Computed values

## non-crystalline SiO2–Al2O3–SrO–Li2O (72 mol% SiO2, 8.6 mol% Al2O3, 13.7 mol% SrO, 5.7 mol% Li2O)
r2SCAN+rVV10 results
remark: a learned potential made the glass
dielectric constant (electronic part): 2.32
static permittivity εs: 5.89

## non-crystalline SiO2–Li2O–GeO2 (61.4 mol% SiO2, 20.5 mol% Li2O, 18.1 mol% GeO2)
r2SCAN+rVV10 results
remark: a learned potential made the glass
dielectric constant (electronic part): 2.46
static permittivity εs: 6.14

## non-crystalline HfO2–Al2O3–ZrO2 (60.6 mol% HfO2, 14.3 mol% Al2O3, 25.1 mol% ZrO2)
r2SCAN+rVV10 results
remark: a learned potential made the glass
dielectric constant (electronic part): 4.10
static permittivity εs: 18.8

## amorphous Al76B18Si6 oxide
r2SCAN+rVV10 results
remark: a learned potential made the glass
dielectric constant (electronic part): 2.72
static permittivity εs: 7.50

## non-crystalline B0.64Si0.19Al0.17O1.48N0.08
r2SCAN+rVV10 results
remark: a learned potential made the glass
dielectric constant (electronic part): 2.26
static permittivity εs: 4.21

## non-crystalline Ta2O5–SiO2–HfO2 (34.2 mol% Ta2O5, 45.6 mol% SiO2, 20.1 mol% HfO2)
r2SCAN+rVV10 results
remark: a learned potential made the glass
dielectric constant (electronic part): 3.44
static permittivity εs: 12.6

## non-crystalline HfO2–SiO2–Ta2O5 (66.3 mol% HfO2, 28.4 mol% SiO2, 5.3 mol% Ta2O5)
r2SCAN+rVV10 results
remark: a learned potential made the glass
dielectric constant (electronic part): 3.66
static permittivity εs: 13.0

## non-crystalline HfO2–La2O3–TiO2 (66.3 mol% HfO2, 12.4 mol% La2O3, 21.3 mol% TiO2)
r2SCAN+rVV10 results
remark: a learned potential made the glass
dielectric constant (electronic part): 4.40
static permittivity εs: 21.1

## non-crystalline Si0.53Al0.47O0.71N0.71
r2SCAN+rVV10 results
remark: a learned potential made the glass
dielectric constant (electronic part): 3.35
static permittivity εs: 8.48

## non-crystalline Al0.52Hf0.38Si0.1O0.7N0.7
r2SCAN+rVV10 results
remark: a learned potential made the glass
dielectric constant (electronic part): 4.52
static permittivity εs: 15.3

## non-crystalline HfO2–Ta2O5–SiO2 (69.7 mol% HfO2, 12.4 mol% Ta2O5, 18 mol% SiO2)
r2SCAN+rVV10 results
remark: a learned potential made the glass
dielectric constant (electronic part): 4.04
static permittivity εs: 17.1

## non-crystalline ZrO2–Al2O3–Ta2O5 (63.9 mol% ZrO2, 19.7 mol% Al2O3, 16.3 mol% Ta2O5)
r2SCAN+rVV10 results
remark: a learned potential made the glass
dielectric constant (electronic part): 4.20
static permittivity εs: 18.2

## non-crystalline HfO2–MgO–La2O3 (85.4 mol% HfO2, 10.4 mol% MgO, 4.2 mol% La2O3)
r2SCAN+rVV10 results
remark: a learned potential made the glass
dielectric constant (electronic part): 4.31
static permittivity εs: 20.9

## amorphous Ge10P5Se78Te7
r2SCAN+rVV10 results
remark: a learned potential made the glass
dielectric constant (electronic part): 7.95
static permittivity εs: 12.1

## non-crystalline SiO2–Al2O3–Na2O (87 mol% SiO2, 8.5 mol% Al2O3, 4.5 mol% Na2O)
r2SCAN+rVV10 results
remark: a learned potential made the glass; the cells have voids
dielectric constant (electronic part): 2.21
static permittivity εs: 4.64

## non-crystalline Ge18Si30Te36Se16 (at.%)
r2SCAN+rVV10 results
remark: a learned potential made the glass
dielectric constant (electronic part): 10.2
static permittivity εs: 13.7